Compound, Space group, Case, Theory, Electron affinity [eV]
CaCd2As2(11-20) surface, "P-3m1, No. 164", 6.7 Å thin film, BLYP, 4.00
ordered Mg0.6Zn0.4O(100) surface, "C2/m, No. 12", 17.3 Å thin film, HSE06+D4, 4.60